Computed values

| compound | space group | method | enthalpy of mixing ΔH_mix from the Pmm2 end members Mn3Fe5 and Mn3Co5 [meV/atom] | VRH Poisson's ratio | aggregate compressional wave velocity VP [km/s] | polycrystalline shear wave velocity [km/s] | Debye characteristic temperature from elastic data [K] |
|---|---|---|---|---|---|---|---|
| Co4FeMn3 | Pmm2 | PBEsol | 6.254 | 0.246 | 7.023 | 4.078 | 624.4 |